Calculated properties

compound  space group  system  theory  remark  result  observed
CoCuTe4  P21/c  +1.5% biaxial strain in the (001) plane  PET-OMAD-S (machine-learned potential)  -  V/N 22 Å^3/atom  -
Fe2PtCo  I4/mmm  -  LDA  doubtful: it includes the strain energy of another functional's geometry  heat of formation 0.0 eV per atom  -
CuIr2Ni  No. 139  lattice fixed to that of Co2NiCu  PBE  -  magnetic moment 0.0 μB/atom  -
B2Ir3Nd  No. 191  under uniaxial strain of -1.2% in the [11-20] direction  PBEsol  doubtful: the run may have ended in a false, metastable or unconverged electronic or spin state  magnetic moment 0.6 μB/atom  -
GaInNSb  No. 160  (10-10)-plane biaxial strain: +2.4%, cell clamped out of plane  PBE  -  mean distance to the closest neighbouring atom 2.230 Å; minimum first-shell coordination distance d_min of N 1.962 Å; largest N–ligand distance in the first coordination shell 1.962 Å  -
HfN2Zr  No. 187  -  r²SCAN+rVV10  -  heat of formation -2.0 eV per atom  -
Cl6IrRu  -  freestanding sheet, +2% uniaxial strain along the shortest lattice vector  PBE  -  mean density of states in a window of roughly ±0.2 eV centred on EF 0.893 states/eV per atom; near-EF spin polarization -95.30 %; largest local spin magnetic moment μ_spin 0.690 μ_B; energy relative to the unstrained structure 0.998 meV/atom; uniaxial stress as force per unit width (positive for tension) 0.554 N/m  -
GeBi2Te4  I-4m2  -  PBE  -  heat of formation -0.1 eV per atom  GeBi2Te4 (R-3m): formation enthalpy -114 kJ/mol, or -0.169 eV/atom
CdMgSe2  No. 166  lattice fixed to that of MgZnSe2  vdW-DF-cx  -  Voigt–Reuss–Hill shear modulus 50.05 GPa; VRH-averaged elastic modulus E 128.6 GPa; elastic constant C11 160.3 GPa; elastic constant C12 59.92 GPa; elastic constant C13 76.03 GPa  -
zinc sulphide  No. 194  -  PBEsol  -  density 5.047 g/cm³; mean distance to the closest neighbouring atom 2.521 Å; cell length a 3.567 Å; lattice constant c 5.819 Å; minimum nearest-neighbour distance for Zn 2.521 Å  ZnS (α, wurtzite, P63mc): density 4.08 g/cm³
Hf2S8TiZr  No. 10  -  GLLB-SC  -  hole eff. mass (directional harmonic avg.) 0.643 m_0  -
Al2As2GaSb  No. 119  -  LDA  -  calculated minimum direct energy gap 0.976 eV  -